Calculated properties

With mBEEF, we obtain for MgSc2ZrO (P4/mmm) an average DOS within approximately ±0.2 eV of the Fermi level of 0.632 states/eV per atom. Calculations on Nb2W2CN2 (C2) (Imm2 ordering) with r²SCAN yield an atomic volume of 11.6 Å3/atom.